Computed values

Formula  Symmetry  System  Theory  Remark  Result
ZrTa5C6  P-3m1, No. 164  neutral missing carbon atom (v_C) (site 1 of 3), cell size N_atoms = 48  PBEsol  -  near-Fermi-level density of states (DOS, window half-width ≈ 0.4 eV) 0.296 states/eV per atom
BaPb  Cmcm, No. 63  -  PET-MAD-S 1.6 (machine-learned potential)  -  atomic volume 42 A^3/atom
V3B2  P4/mbm, No. 127  (100) surface, t_film = 5.7 Å  LDA  -  near-Fermi-level density of states (DOS, window half-width ≈ 0.2 eV) 0.938 states/eV per atom
Cu2InAlO4  P-3m1, No. 164  (10-10) surface, t_film = 5.3 Å  PBEsol  -  EA 4.4 eV
ordered Pt3Ge0.5Sn0.5  P4/mmm, No. 123  -  PBEsol  -  near-Fermi-level density of states (DOS, window half-width ≈ 0.4 eV) 0.396 states/eV per atom
SnGeBi2Te5  P1, No. 1  -  PBEsol  -  lattice parameter along the a axis 7.508 Å; b 7.568 Å; length of lattice vector c 11.51 Å; crystallographic density Dx 7.118 g/cc; mean NN distance 2.950 Å; mean bond length at the Sn site for 6-fold coordination 3.105 Å
Cd5SSe2Te2  R3m, No. 160  -  PBE  doubtful  C44 12.25 GPa; Poisson's ratio νH in the Hill approximation 0.351; longitudinal wave speed cL in a polycrystal 3.331 km s⁻¹; vt (polycrystal) 1.595 km s⁻¹; Debye characteristic temperature from elastic data 168.9 K
AsSbI6  R3, No. 146  -  HSE06@PBE  -  calculated minimum direct band gap 2.523 eV